First-principles data

We ran r2SCAN on a (1 1 0)-oriented surface of Al6Tl4K4Si6O24ClF (P23) (remark: may be polar) and found that its E_surf is 1.01 J/m^2.

We ran HSE06 on CuBe22BSe24 (P-42m) and found that its ΔE_f is -0.87 eV/atom.

We ran r2SCAN on the (10-1) surface of Ru2Te3Se (P21) and found that its E_surf is 1.13 J/m^2.

We ran G0W0@r²SCAN on TiScN2 (R-3m) and found that its excited-electron lifetime at 2 eV from one-shot GW is 2.5 fs, its inelastic mean free path of electrons at 2 eV from one-shot GW is 0.6 nm, its inelastic mean free path of electrons at 5 eV from one-shot GW is 0.5 nm, its quasihole lifetime at 2 eV from one-shot GW is 7.2 fs and its G0W0 hole inelastic mean free path at 2 eV is 4.0 nm.

When CdMg2As2 (Ibca) is calculated with r2SCAN, the κ_lat along the a axis at room temperature from the phonon Boltzmann equation in r2SCAN is 1.84 W/mK, the lattice thermal cond. κ_latt ∥ b (T = 300 K, r2SCAN, Boltzmann eq.) is 1.86 W/mK, the c-axis lattice thermal conductivity at room temperature from the Boltzmann transport equation with r2SCAN is 1.84 W/mK, the Λ_50 at room temperature (phonon BTE, r2SCAN) is 102.3 nm, the average lattice thermal conductivity κ_L at room temperature without isotope scattering (Boltzmann transport equation, r2SCAN) is 1.86 W/mK and the four-phonon scattering fraction for heat-carrying modes at room temperature from the Boltzmann transport equation with r2SCAN is 9.6 %.

We ran HSE06 on AlBeAsTe (R3m) and found that its theoretical smallest direct band-gap energy E_g,dir is 2.79 eV.

When GaZn2Nb (Cmcm) is calculated with r2SCAN, the net magnetization is 0.00 μB per atom.

We ran r²SCANh on LiBe2BO4 (Pc) and found that its ΔE_f is -2.75 eV/atom.